First-principles data

## orthorhombic KZnScTe₃ (Cmcm, #63)
r2SCAN results
static dielectric constant: 16

## monoclinic TaOCl₂ (C2/m, #12)
HSE06 results
static dielectric constant: 25

## trigonal LiLaS₂ (P3m1, #156)
r²SCAN+rVV10 results
static dielectric constant: 12

## cubic Ba₄PtSe₃ (Pm3̄m, #221)
r²SCAN+rVV10 results
static dielectric constant: 15

## hexagonal LiBaP (P6₃/mmc, #194)
r²SCAN+rVV10 results
static dielectric constant: 23

## monoclinic Na₄Ti₃OsO₁₂ (Pc, #7)
r2SCAN results
static dielectric constant: 78

## cubic perovskite CsCaBr₃ (Pm3̄m, #221)
r2SCAN results
static dielectric constant: 10

## orthorhombic K₂BC₃N₃ (Fdd2, #43)
r²SCAN+rVV10 results
static dielectric constant: 6